First-principles data

[r²SCAN+U] CaCu3Co4O12 (#204): CIE 1976 lightness = 66, CIELAB a* = -4, CIELAB b* = 3, colour coordinate C* (CIELAB) = 5
[r2SCAN meta-GGA] CaRh2Al2 (#129): CIE 1976 lightness = 82, CIELAB a* = 1, CIELAB b* = 2, colour coordinate C* (CIELAB) = 3
[r2SCAN meta-GGA] Pd9AuZn2 (#123): CIE 1976 lightness = 84, CIELAB a* = 1, CIELAB b* = 3, colour coordinate C* (CIELAB) = 3
[r2SCAN meta-GGA] LaYNi2Si4 (#38): CIE 1976 lightness = 75, CIELAB a* = 1, CIELAB b* = 2, colour coordinate C* (CIELAB) = 3
[r2SCAN meta-GGA] Sr3Rh2P (#167): CIE 1976 lightness = 68, CIELAB a* = 3, CIELAB b* = -4, colour coordinate C* (CIELAB) = 5
[r2SCAN meta-GGA] Sc2PtAu (#38): CIE 1976 lightness = 76, CIELAB a* = 1, CIELAB b* = 8, colour coordinate C* (CIELAB) = 8
[r2SCAN meta-GGA] SrPd4Si4 (#87): CIE 1976 lightness = 75, CIELAB a* = -1, CIELAB b* = -5, colour coordinate C* (CIELAB) = 5
[r²SCAN+rVV10] La4Te7 (#111): CIE 1976 lightness = 60, CIELAB a* = 1, CIELAB b* = -10, colour coordinate C* (CIELAB) = 10
[r2SCAN meta-GGA] Ni3Pd5 (#123): CIE 1976 lightness = 86, CIELAB a* = 1, CIELAB b* = 4, colour coordinate C* (CIELAB) = 4
[r2SCAN meta-GGA] Ba2RuCuGa6 (R-3m): CIE 1976 lightness = 79, CIELAB a* = -2, CIELAB b* = 2, colour coordinate C* (CIELAB) = 2
[r²SCAN+rVV10] LaGaP (#12): CIE 1976 lightness = 60, CIELAB a* = 0.00, CIELAB b* = -8, colour coordinate C* (CIELAB) = 8
[r2SCAN meta-GGA] Sr2NiSn2 (#12): CIE 1976 lightness = 72, CIELAB a* = 3, CIELAB b* = 5, colour coordinate C* (CIELAB) = 6